First-principles data

With HSE03, we obtain for the (001) surface of orthorhombic CaZrO3 (space group Pnma) (8.3 Å film) an electron affinity of 1.67 eV.
Calculations on an isolated sheet of NiSe6Ta2 (space group C2/m, No. 12) (2L) with BEEF-vdW yield a work function of 5.39 eV.